Simulation summary

## NaLaTi2O6 [R3], neutral Ti vacancy (site 1 of 2), 40-atom cell, from the pure elements
PBEsol results
defect formation energy: 15.14 eV